Calculated properties

Compound & Symmetry & Theory & Atomic volume [Å^3/atom] \\
\hline
Sn3RhCo2 & Cmmm, #65 & r²SCAN & 18.0 \\
Co9Hf2Sc & R-3m, #166 & r²SCAN & 13.2 \\
Zr2YSi2 & P4/mbm, #127 & r²SCAN & 20.0 \\
Sn4Au2Ni & R-3m, #166 & r²SCAN & 22.0 \\